Simulation summary

With DFT-r2SCAN, we obtain for the (110) surface of AgCuAl3 (I4mm) (5.9 Å film) a surface energy σ of 1.20 J/m².